Calculated properties

Within MACE-MPA-0 (machine-learned potential), tetragonal Sc<sub>4</sub>HfNi<sub>5</sub> in P4/mmm (remark: without LO-TO splitting) is found to have a highest zone-center phonon of 228 cm⁻¹.

Within r²SCAN, Ir3RhAl12 in Imm2 is found to have a density of 6.832 g/cm³, a mean distance to the nearest neighbour of 2.505 Å, a lattice constant a of 4.266 Å, a lattice constant b of 15.48 Å, a lattice constant c of 7.386 Å and a mean distance from Ir to its 11 nearest neighbours of 2.660 Å.

Within r²SCAN, Mn<sub>Co</sub> in tetragonal VCo<sub>2</sub>Pt in P4/mmm (1/16 substitution) (remark: doubtful) is found to have a lattice constant a of 3.691 Å, a lattice constant c of 3.683 Å, a mean distance from the doped site to its 12 nearest neighbours of 2.642 Å and a change in volume per atom of 1.058 %.

rhombohedral SrMgPd<sub>2</sub> in R-3m was studied in BEEF-vdW (remark: doubtful: it includes the strain energy of another functional's geometry), where its formation energy equals -0.6 eV per atom.

Within HISS, the (110) surface of MnCu3Al4 in P4/mmm (10.3 Å film) (remark: doubtful: it includes the strain energy of another functional's geometry) is found to have a surface energy of 1.0 J/m².

V<sub>Rb</sub><sup>0</sup> in tetragonal Rb<sub>2</sub>MnF<sub>5</sub> in P4/mmm (32 atoms/cell) was studied in r²SCAN, where its mean outward shift of the defect site's first shell of neighbours equals 0.104 Å and its largest shift of a host atom equals 0.131 Å.

lithium hexachloroiridate(IV) in R-3, No. 148 was studied in r2SCAN+rVV10, where its lattice constant a equals 6.160 Å and its lattice constant c equals 16.81 Å.

orthorhombic CaMg<sub>2</sub>Rh in Cmcm was studied in r²SCAN, where its lattice constant a equals 4.255 Å, its lattice constant b equals 10.47 Å and its lattice constant c equals 7.971 Å.

Bi<sub>Ta</sub> (site 1 of 2) in trigonal Ta<sub>2</sub>CrSe<sub>4</sub>Te<sub>2</sub> in P3m1 (1/8 substitution) was studied in r2SCAN+rVV10, where its largest spin moment on one atom equals 2.943 μB.

Within PBEsol, Hf<sub>Y</sub> (5-fold site) in orthorhombic Y<sub>4</sub>C<sub>5</sub> in Pbam (1/16 substitution) (remark: doubtful: the cells may differ in a second way, such as a distortion that only some of them made, so their differences needn't come from the stated change) is found to have a density of states within about 0.4 eV of the Fermi level of 0.308 states/eV per atom.

Lu substituting for Hf in Hf2Si in I4/mcm (1 in 16) was studied in PBEsol, where its density of states within about 0.4 eV of the Fermi level equals 0.545 states/eV per atom.

A neutral S vacancy in La2OS2 in Ibam (30-atom cell) was studied in DSH (remark: doubtful: the moment doesn't fit the electron count, so bands are partly filled on this k-mesh), where its calculated widest gap near the Fermi level equals 1.940 eV, its calculated gap between filled and empty levels equals 0.000 eV, its net spin moment of the cell equals 1.5 μB and its largest spin moment on one atom equals 0.079 μB.

Y substituting for Sr in Sr2GdNbO6 in P21/c (25% Y) was studied in MS0 (remark: doubtful), where its net spin moment of the cell equals 13 μB.

Within SG4, Cu<sub>Ga</sub> in orthorhombic BaAu<sub>2</sub>GaGe in Cmme (1/6 substitution) is found to have a density of states within about 0.4 eV of the Fermi level of 0.509 states/eV per atom.

Within PET-OMat-S+D3(BJ) (machine-learned potential), Si<sub>As</sub> in β-As<sub>2</sub>Te<sub>3</sub> in R-3m (1/14 substitution) is found to have a substitution energy of 0.0 eV.

Within HSE06, a tetragonal Hf<sub>2</sub>Zr<sub>3</sub>N<sub>5</sub>(001) slab in I4/mmm (11.3 Å thick layer) is found to have a work function of 2.1 eV.